{"formula": "amorphous HfO2 with 6.7 OH per nm²", "case": "reaction O-H* + Hf(NMe2)4 → O-Hf(NMe2)3* + HNMe2 (Hf(NMe2)4 = tetrakis(dimethylamido)hafnium) at a full inhibitor layer of (3-aminopropyl)triethoxysilane (bound by APTES + H* → SiC7H18NO2* + C2H6O; 1.7 per nm²), less one molecule per cell,, 1.19 nm² cell", "xc": "HSE06-D3(BJ)//r2SCAN+rVV10", "remark": "not checked against measurements; one patch of a glass that a learned potential made; the reference layer relaxed to a lower form", "ΔE_TS (vs. separated reactants) [eV]": -1.13, "activation energy from the adsorbed state [eV]": 0.38, "transition-state energy difference between the inhibited and uninhibited surfaces (inhibited − uninhibited, each at its best site) [eV]": 0.92, "energy of the adsorbed products relative to the separated reactants [eV]": -2.04, "overall reaction energy, separated reactants to separated products [eV]": -1.57}
{"formula": "bare Cu(111)", "case": "reaction Si(OH)(OtBu)3 → C12H27O4Si* + H* (by O-H scission; Si(OH)(OtBu)3 = tris(tert-butoxy)(hydroxy)silane) at a full inhibitor layer of butanethiol (bound by BuSH → C4H9S* + ½ H2; 6.1 per nm²), less one molecule per cell,, 1.48 nm² cell", "xc": "rev-vdW-DF2//r2SCAN+rVV10", "remark": "not checked against measurements; a surface atom is drawn up, over an unknown barrier; from a constrained structure, not a true saddle; the inhibitors move aside, over an unknown barrier", "ΔE_TS (vs. separated reactants) [eV]": 2.69, "activation energy from the adsorbed state [eV]": 3.25, "transition-state energy difference between the inhibited and uninhibited surfaces (inhibited − uninhibited, each at its best site) [eV]": 2.66}
{"formula": "clean Ru(0001) surface", "case": "reaction NiCp2 → C10H9Ni* + H* (by C-H scission; NiCp2 = bis(cyclopentadienyl)nickel) at a full inhibitor layer of (dimethylamino)trimethylsilane (bound by SiMe3(NMe2) → SiC5H14N* + ½ H2; 1.9 per nm²), lateral cell area: 1.57 nm²", "xc": "rev-vdW-DF2//r2SCAN+rVV10", "remark": "not checked against measurements; the inhibitors move aside, over an unknown barrier; the top may be a constrained point on the way into the layer", "ΔE_TS (vs. separated reactants) [eV]": 0.31, "transition-state energy difference between the inhibited and uninhibited surfaces (inhibited − uninhibited, each at its best site) [eV]": 3.95}
{"formula": "clean W(110) surface", "case": "reaction [C6H5N]H* + SiH(NMe2)3 → [C6H5N]SiH(NMe2)2* + HNMe2 (SiH(NMe2)3 = tris(dimethylamino)silane) at a full inhibitor layer of aniline (bound by aniline → C6H6N* + ½ H2; 2.7 per nm²), lateral cell area: 1.48 nm²", "xc": "r2SCAN+rVV10", "remark": "not checked against measurements", "ΔE_TS (vs. separated reactants) [eV]": 1.17, "activation energy from the adsorbed state [eV]": 2.01, "energy of the adsorbed products relative to the separated reactants [eV]": -0.20, "overall reaction energy, separated reactants to separated products [eV]": 0.11}
{"formula": "bare TiN(100) slab", "case": "reaction Ru(tmm)(CO)3 → Ru(tmm)(CO)2* + CO* (Ru(tmm)(CO)3 = tricarbonyl(trimethylenemethane)ruthenium) at a full inhibitor layer of 2,2,6,6-tetramethyl-3,5-heptanedione (enol) (bound by Hthd → C11H19O2* + ½ H2; 1.7 per nm²), lateral cell area: 1.78 nm²", "xc": "r2SCAN+rVV10", "remark": "not checked against measurements; from a constrained structure, not a true saddle", "ΔE_TS (vs. separated reactants) [eV]": 0.28, "activation energy from the adsorbed state [eV]": 0.79, "transition-state energy difference between the inhibited and uninhibited surfaces (inhibited − uninhibited, each at its best site) [eV]": 1.05}